Simulation summary

Crystal, Symmetry, Case, Theory, Remark, Result
C₂H₇ClN₄O₅, P2₁/c, -, PET-OMat-S+D3(BJ) (machine-learned potential), without LO-TO splitting, highest zone-center phonon frequency 3549 cm⁻¹
NaAgI₆, P-1, "+1.5% biaxial strain in the (001) plane, other dimensions held", MS-PBEl, -, mean electron effective mass 1.17 electron masses
Hf₂SnS₂Se₄, P3m1, at 2 GPa, HSE06+D3, -, change in volume -6.894 %
SrPdFeAs₂, F222, +2.4% uniaxial strain along [001], WC, -, density of states within about 0.4 eV of the Fermi level 0.556 states/eV per atom; largest spin moment on one atom 2.505 μB